Calculated properties

formula & space group & theory & magnetic moment per atom [μ_B/atom] \\
\hline
La2MnIrN4 & I4/mmm & DFT-r2SCAN & 0.00 \\